Computed values

Re1 Se4 Ta1 [P6̄m2, no. 187] by LDA => calculated energy gap 0.00 eV
Ga1 In1 N4 Sc2 [P2/m, no. 10] by PBEsol => calculated energy gap 1.53 eV